Simulation summary

compound, symmetry, case, theory, remark, result
LiInSnO₄, "Pmc2₁, no. 26", -, DFT-PBEsol, -, average volume per atom 11.7 A^3/atom
TeSO6, I4/mmm, at 7.5 GPa, DFT-PBEsol, -, average volume per atom 11.0 A^3/atom
AgCuAl₂, "P-6m2, no. 187", -, DFT-PBE, -, a-axis lattice constant 2.907 angstrom; c-axis lattice parameter 8.432 angstrom; D_calc 6.066 g cm⁻³; ⟨dNN⟩ 2.637 angstrom
Ga₂Se₃, "R-3m, no. 166", -, DFT (LDA), without LO-TO splitting, highest-frequency Γ mode without LO–TO splitting 239 cm^-1
thortveitite-type Zn₂V₂O₇, -, -, DFT (LDA), doubtful: it relaxed to a cell whose proportions differ from the given one's by over 8%, calculated bandgap energy 1.80 eV
Cd₆Se₅Te, "R3, no. 146", uniaxial [0001] strain of +2%, PBE0@PBE, -, calculated direct band gap 2.114 eV
Sr₂LaTaO₆, "P4/mmm, no. 123", -, DFT-PBE, -, average volume per atom 16.5 A^3/atom
Mg₃Zn₅S₈, "Pm, no. 6", (100) in-plane biaxial strain of +1%, DFT-r2SCAN, -, a-axis lattice constant 6.667 angstrom; b-axis length 3.915 angstrom; c-axis lattice parameter 12.80 angstrom; D_calc 3.261 g cm⁻³; ⟨dNN⟩ 2.361 angstrom; distance from zinc to the closest atom in its first coordination shell 2.332 angstrom